- monoclinic W4As3Te2I3 in Pm, on the lattice of W4As3Te2Br3: r2SCAN+rVV10 density of states within about 0.4 eV of the Fermi level 0.458 states/eV per atom
- tetragonal W2Al in P42/mnm: MACE-MPA-0 (machine-learned potential) formation energy -0.02 eV per atom
- cubic ordered Ba0.5Ca0.5Hf0.5Zr0.5O3 in F-43m: HSE06@PBE calculated smallest direct gap 5.281 eV
- V2H in I41/amd: r2SCAN lattice constant a 5.853 Å, lattice constant c 6.668 Å, density 5.983 g/cm³, mean distance to the nearest neighbour 1.789 Å, shortest distance from V to its first shell of neighbours 1.789 Å, longest distance from V to its first shell of neighbours 1.789 Å [experiment: a = 6.001, c = 6.619 Å (β1, tetragonal)]
- monoclinic ordered CdSe0.25Te0.75 in Cm, +2.4% biaxial strain in the (100) plane, other dimensions held: r2SCAN mean electron effective mass 0.09 electron masses
- tetragonal SnO2 in P42/nmc: revPBE formation energy -1.30 eV per atom [experiment: SnO2 (P42/mnm): formation enthalpy = -577.6 kJ/mol (298 K)]
- tetragonal ordered LiCl0.8Br0.2 in I4/mmm: r2SCAN mean electron effective mass 0.45 electron masses
- Cd4S2TeSe in Amm2: WC (remark: doubtful: it includes the strain energy of another functional's geometry) formation energy -0.50 eV per atom
- InAlPSb in Pmm2: PBE volume 28.0 Å³ per atom
- rhombohedral Hf2Cr3CN4 in R-3m: rSCAN (remark: doubtful: it includes the strain energy of another functional's geometry) formation energy -1.07 eV per atom
- rhombohedral ordered Sc0.75Al0.25N in R-3m: PBEsol volume 10.4 Å³ per atom
- hexagonal ordered Nb0.5Ta0.5P in P-6m2, -1% uniaxial strain along [1-100]: PBE lattice constant a 3.303 Å, lattice constant c 6.695 Å, density 8.763 g/cm³, mean distance to the nearest neighbour 2.538 Å, shortest distance from Ta to its first shell of neighbours 2.539 Å, longest distance from Ta to its first shell of neighbours 2.543 Å
- tetragonal ordered Ge2.5Si0.5N4 in I-4: PET-OMAD-S+D3(BJ) (machine-learned potential) volume 10.8 Å³ per atom
- orthorhombic NbTi3Si2Ge2 in Pmmm, at 5 GPa: PBE density of states within about 0.2 eV of the Fermi level 0.588 states/eV per atom
- ZrSe2, sheet: PBEsol mean distance to the nearest neighbour 2.674 Å, height between the outermost atoms 3.159 Å, lattice constant a 3.738 Å, mean distance from the Zr site to its 6 nearest neighbours 2.674 Å
- Na2SeO4 in Fddd: PBE0@PBE calculated band gap 6.02 eV